| Crystal | Space group | System | Functional | Remark | Result |
|---|---|---|---|---|---|
| diffusion of the Si self-interstitial along the coincidence interface of tetragonal MoSi2(110) with N-terminated WC-type TaN(0001) | - | coincidence-site match of 4:9 surface cells, θ = 0.1°, TaN strain 2.8%, 2.5% | RPBE | the same calculation in r2SCAN missed its lab check; an idealized interface | defect segregation energy with respect to bulk MoSi2 (negative = bound) -5.43 eV |
| interstitial H in amorphous In-Ga-Sn oxide (In:Ga:Sn = 4:1:1) | - | mean over samples, Fermi level at the conduction band minimum, against ½H2 | DFT (r2SCAN) | a learned potential made the glass; not checked against measurements | E_form (q = +1, most stable site) -1.67 eV; lowest formation energy over sites at charge -1, considering only hydride configurations at -1 1.23 eV |
| an O vacancy with added N near the interface of orthorhombic Hf0.5Zr0.5O2(100) on amorphous SiO2 | - | 0.7 Å into the orthorhombic Hf0.5Zr0.5O2 from interface 1 | hybrid DFT (HSE06) | one site in one model; the defect moves or rebonds away from this site; includes a wider rearrangement of the stack; its depth differs with its charge; this method missed its lab check | defect charge transition energy (+5/+4) above the valence band edge of orthorhombic Hf0.5Zr0.5O2 1.78 eV |
| Al0.25Ga0.75N capped with Si3N4 on its polar surfaces | - | Al atom (bonded to 3 N at 1.76 to 1.89 Å; 2.2 Å from the defect's centre; 1.1 Å into the Al0.25Ga0.75N from the interface at the N face (000-1) of Al0.25Ga0.75N) at an N vacancy (charge +1; 3.3 Å into the Al0.25Ga0.75N from the interface at the N face (000-1) of Al0.25Ga0.75N) in a stack | r2SCAN ΔSCF on HSE06 geometries | atoms' shifts narrowly missed their lab check; one small model of the interface; the frozen core made Al's shifts 12% off in test molecules | Al 2p CLS vs. the same atom with the defect absent 0.91 eV |
| atomic H adsorbed on Al-terminated γ-TiAl(110) precovered with 17.5 Al per nm² | - | A = 1.37 nm² | optB88-vdW//rev-vdW-DF2 | the same calculation in rev-vdW-DF2 missed its lab check on clean surfaces | E_f [reference species: H2(g)] -0.09 eV; shift in adsorption energy vs. the clean surface (positive if weaker) 0.46 eV |
| InP | F-43m | ordered alloy with Bi on 1 of 8 P sites, neutral In8P7Bi cell of symmetry F-43m, in shear on (111) along [11-2], other stresses relaxed | DFT-PBEsol | not checked against measurements; earlier instabilities weren't tested | ideal shear strength (ISS) taken as the first peak in true stress 2.75 GPa; critical engineering shear strain at the stress peak 19.2 %; Δτ_ideal/τ_ideal(pure host) -30.9 % |
| amorphous In-Ga-O with In:Ga = 2:1 | - | O atom (bonded to 2 In and 1 Ga; 3.99 Å from the defect) at an O vacancy holding one H (charge +1; as H on metal; the missing O was bonded to 4 In; nearest metals In at 2.2 Å, In at 2.2 Å, In at 2.5 Å, In at 2.6 Å and Ga at 3.6 Å) | LAK on r2SCAN geometries | such values missed their lab check; a learned potential made the glass | C_Q(¹⁷O) 5.36 MHz |
| initially bare C-type (bixbyite) Y2O3(111) after 2-for-1 substitution of Br for O at 4.6 O sites per square nanometer | - | reaction O(surface) + 2 HBr(g) → 2 Br(surface) + H2O(g), cell area 1.94 nm² | (RPA+rSE)@PBEsol//r2SCAN+rVV10 | not checked against measurements; a rebuilt layer, which a real surface needn't reach; rSE may overbind here | mean ΔE_rxn from zero up to this coverage -2.43 eV |
| hydroxylated β-Ga2O3(010), with 5.8 terminal OH and 5.8 bridging OH per nm² | - | reaction O-ZnMe* + H2O → O-Zn(OH)* + CH4 (co-reactant's ligand exchange; following O-H* + ZnMe2 → O-ZnMe* + CH4; the grafted Zn is bonded to one O and two OH of the surface), 1.37 nm² cell | transition-state theory on r2SCAN+rVV10 | this method missed its lab check on barriers | log10 of the number of barrier crossings per second per free site from the gas at 1 Torr, 100 °C -0.7; log10 of the number of barrier crossings per second per free site from the gas at 1 Torr, 200 °C -0.3; log10 of the number of barrier crossings per second per free site from the gas at 1 Torr, 300 °C -0.1; log10 of the number of barrier crossings per second per free site from the gas at 1 Torr, 400 °C 0.2; log10 of the rate constant in s⁻¹ from the adsorbed state at 100 °C -0.6; log10 of the rate constant in s⁻¹ from the adsorbed state at 200 °C 2.2 |
| Tl-substituted 3C-SiC (F-43m) at a doping level of 3.0×10²¹ atoms/cm³ (6.25% of Si lattice positions) | - | non-SOC calculation, ordered array of neutral impurities, host at its undoped r2SCAN lattice constants | HSE06 on r2SCAN geometries | not checked against measurements; its carriers are neither clearly free nor bound; the valence band edge is ill-defined | calculated average energy of the dopant-induced band in the gap above Ev 0.21 eV; calculated minimum energy E_min of the impurity-derived gap states (vs. VBM) -0.04 eV; calculated E_max(in-gap impurity band) − Ev 0.43 eV; in-gap impurity band filling 58 %; Tl character of the in-gap impurity band 14 %; contribution from the neighbours of Tl to the impurity band in the band gap 35 % |
| third transition state in the aqueous cleavage of the Si-O bond of SiF3-OGa(OH)2(H2O) (a cluster model of a silicate of Ga) by water (helped by H3PO4) | - | 3 further explicit waters, etchant at 1 mol/L, associative path; at this point: Si-O breaks and H transfer | ωB97M-V/SMD//B3LYP-D4 | the vibrations don't confirm a saddle | Si-O WBO (bond to leaving group) 0.20; IAO-derived charge of the silicon center 2.05 e; charge of the departing O atom in the intrinsic atomic orbital basis -0.81 e |
| sapphire (alumina) | - | complex of a hafnium dopant on an aluminum site and a zirconium dopant on an aluminum site (HfAl–ZrAl), charge +1, spin 1/2, about C3 symmetry, nucleus: Zr with 6 O at 2.02 to 2.18 Å, part of the defect and with the most spin | hybrid DFT (HSE06) | hardly checked against measurements for such a metal; the orbital term is left out, and may be large; the isotropic part lacks core polarization | ⁹¹Zr anisotropic hyperfine coupling constant b (A∥ = a + 2b) -11.1 MHz |
| AlN(0001), with OH on three in four of the top Al atoms and H2O on the rest | - | Mo atom (bonded to 2 O and 2 Cl, and to O of the surface) of intact adsorbed MoO2Cl2, coverage 1.00 per nm² | HSE06 ΔSCF on r2SCAN+rVV10 geometries | its lab check passed, but had no case like this; the slab has an unscreened polarization field; the surface is metastable, as it has a lower form; the slab's own field lowers the top's lines by roughly 0.55 eV against the substrate's; its calibration, in a metal, may not carry over; less sure, as electrons probably drifted into a level that the hole pulls down; functionals disagree widely; less sure for a transition metal in a compound | Mo 3d5/2 core-level binding energy (CLBE, from the surface's pre-adsorption vacuum level, aligned to one measured peak) 238.51 eV |
| Cl diffusion along the Cu(111)/Ru(0001) coincidence interface | - | CSL-type match of 13:12 surface cells, in-plane rotation 16.1°, Ru strain -2.7% and -2.7% | RPBE | the same calculation in r2SCAN missed its lab check; an idealized interface | relative energy of substitutional Cl, referenced to the most stable Cl state there 0.00 eV; relative energy of the substitutional Cl–vacancy pair on Cu sites, referenced to the most stable Cl state there 0.00 eV; interstitial or interstitialcy Cl defect energy, with the most stable Cl state there as zero 1.11 eV |
| the aqueous cleavage of the Si-O bond of Si(OH)2-O in the ring Si(OH)2O(SiH2O)2 (a cluster model of strained SiO2) by OH⁻ with N(CH3)4⁺ | - | 3 further explicit waters, etchant at 1 mol/L, its parts already together, associative path | LC-ωPBE-D3(BJ)/SMD//B3LYP-D4 | this method missed its lab check | maximum Gibbs energy rise from the reactants or any minimum to a later transition state at 25 °C 55.4 kJ mol⁻¹; base-10 logarithm of the per-bond Eyring rate in s⁻¹ at 25 °C and a pre-associated etchant concentration of 1 mol L⁻¹ 3.1 |
| α-germanium | - | complex of a substitutional aluminum atom and a substitutional nitrogen atom (AlGe–NGe), at the measured lattice, charge -1, spin 1/2, about Cs symmetry, nucleus: Ge with 4 Ge at 2.45 Å, 4.06 Å from the atom with the most spin | DD-PBE0 on HSE06 geometries | this charge is never the stable one | atomic spin population (Voronoi partitioning) 0.031 electrons |
| NiCl2(a) → NiCl(a) + Cl(a) on Si-terminated NiSi2(111) predosed to a coverage of 6.1 I atoms/nm² | - | A = 1.15 nm² | harmonic transition-state theory on rev-vdW-DF2 | this method missed its lab check on clean surfaces' barriers; any barrier to entering the layer is left out; further bonds break past the saddle | log₁₀ of the reaction probability per gas-surface collision at 300 °C, without blocking by the layer 0.0 |
| hydroxylated monoclinic HfO2(-111), with 2.3 terminal OH and 2.3 bridging OH per nm² | - | band of the Mo-O stretch of O bonded to Mo (one mode per cell) at the reacting site after the step O-H* + O-MoO2Cl* → (O)2MoO2* + HCl (earlier: MoO2Cl2 binds at O-H and loses Cl as HCl), 1.3 nm² cell | r2SCAN+rVV10 | such values missed their lab check in r2SCAN+rVV10; other bonds also changed, which the equation doesn't show; the product may have lower forms | harmonic wavenumber 1016 cm^-1; harmonic frequency of the deuterated isotopologue (D replacing H) 1016 cm^-1 |
| aqueous cleavage of the Ge-O bond of Ge(GeH3)3-OGeH3 (a cluster model of germanium's native oxide) by HF with H3O⁺ | - | 3 additional explicit water molecules, 1 M preassociated etchant, associative pathway | ωB97M-V/C-PCM//B3LYP-D4 | this method missed its lab check; the change with temperature is unreliable | base-10 logarithm of the per-bond Eyring rate in s⁻¹ at 80 °C and a pre-associated etchant concentration of 1 mol L⁻¹ 7.3 |
| diamond (carbon) | - | complex of a substitutional silicon atom and a carbon vacancy (SiC–VC), net magnetization 1 μB (q = +1), 2 μB (q = 0) | DFT (r2SCAN) | one charge would lose its carrier to a band; such values missed their lab check | effective phonon energy ħΩ in charge state +1, along the +1/0 configuration coordinate 123 meV; structural relaxation energy of the q = 0 state from the atomic positions of the q = +1 state 0.03 eV; mean number of phonons emitted (Huang–Rhys factor) on relaxing in charge state 0 from the charge +1 geometry 0.25; effective phonon energy ħΩ in charge state 0, along the +1/0 configuration coordinate 126 meV; FWHM at 0 K of the luminescence from electron capture by a centre of charge +1 0.15 eV |
| homogeneous gas reaction in which GeCl4 and BBr3 swap ligands to yield GeBrCl3 and BBr2Cl | - | - | PBE0-D3(BJ)//ωB97X-D3(BJ) | not checked against measurements | ΔHr(T = 298 K) -18.2 kJ mol⁻¹ |
| amorphous In-Ga-Zn oxide (In:Ga:Zn = 1:4:1) | - | O atom (bonded to 3 Ga; 2.91 Å from the defect) at an O vacancy holding one H (charge +1; as H on metal; the missing O was bonded to 1 In, 2 Ga and 1 Zn; nearest metals Ga at 1.8 Å, Zn at 2.1 Å, Ga at 2.3 Å, In at 2.4 Å and Ga at 3.5 Å) | DFT (r2SCAN) | such values missed their lab check; a learned potential made the glass | C_Q(¹⁷O) 6.45 MHz; quadrupolar asymmetry 0.17 |
| CH3CH(CH3)OH(a) → CH3CH(CH3)O(a) + H(a) on Ru(0001) precovered with 1.3 1,5-COD/nm² | - | 1.59 nm² cell, cod: 1,5-cyclooctadiene | rev-vdW-DF2 | this method missed its lab check on clean surfaces' barriers; any barrier to entering the layer is left out | ETS − E(gas-phase reactant) -0.24 eV |
| gaseous InMe2(OH2) | - | name: aquadimethylindium | binary-encounter-Bethe (BEB) theory on G0W0 levels//ωB97X-D3(BJ) | not checked against measurements | electron-impact TICS at 8 eV 0.332 Å²; electron-impact TICS at 10 eV 0.943 Å²; electron-impact TICS at 12 eV 1.66 Å²; electron-impact TICS at 15 eV 3.20 Å²; electron-impact TICS at 20 eV 6.12 Å²; electron-impact TICS at 30 eV 10.3 Å² |